Compound; Space group; Theory; Remark; Formation energy [eV per atom]
CrNiP; Pnma; PET-OMat-S (machine-learned potential); not the ground state; -0.52
Zr2Ni2InSb; I-42d; DFT-PBEsol; -; -0.68
Al6 C1 N5 Ti12; P-31m; rMS-RPBEl; -; -1.07
Cd1 In5 Pd2; Amm2; DFT-PBEsol; -; -0.30
strontium dialuminate; C2/c; BEEF-vdW; doubtful: it includes the strain energy of another functional's geometry; -3.15
Al2 Ge1 La8; C2/m; rMS-RPBEl; doubtful: it includes the strain energy of another functional's geometry; -0.30
Ge1 Ir1 Mn1 Ru1; F-43m; DFT-HSE06; doubtful: it includes the strain energy of another functional's geometry; -0.46
As1 Ga3 In1 Sb3; R3m; DFT-r2SCAN; -; -0.23
Ba3 Ca1 O6 Sr2; P-62m; optB88-vdW; doubtful: it includes the strain energy of another functional's geometry; -3.02
As4 Cu3 Mn1 Sr2; P-4m2; DFT-r2SCAN; not the ground state; -0.67
C1 F2 Y2; P-3m1; DFT-r2SCAN; -; -2.74
B3 N6 Na1 Pb4; Im-3m; DFT-PBEsol; -; -0.09
N4 O2 Sc1 Ta2 Y1; Cm; MACE-MPA-0 (machine-learned potential); -; -1.95
lithium orthoantimonate; P2/c; DFT-r2SCAN; -; -2.10
Bi1 Cu3 Sn2; P63/mmc; DFT-HSE06; doubtful: it includes the strain energy of another functional's geometry; 0.04
Al3 Ti1 Zr2; P63/mmc; DFT-HSE06; doubtful: it includes the strain energy of another functional's geometry; -0.48